{"compound": "orthorhombic Co2MnCrZr2", "space_group": "Cmcm", "method": "DFT-r2SCAN", "remark": "doubtful: it relaxed to a cell whose proportions differ from the given one's by over 8%", "mean atomic volume [Å3/atom]": 15.1}